Calculated properties

DFT-PBEsol run on Al at the [11̄00](112̄1) STGB in hcp Ru (tilt axis [11̄00], boundary plane (112̄1)), 0.84 nm² per solute atom (remark: the same calculation in r2SCAN missed its lab check) finished: segregation energy from a substitutional site in bulk Ru (negative if bound) (most stable site) = -0.60 eV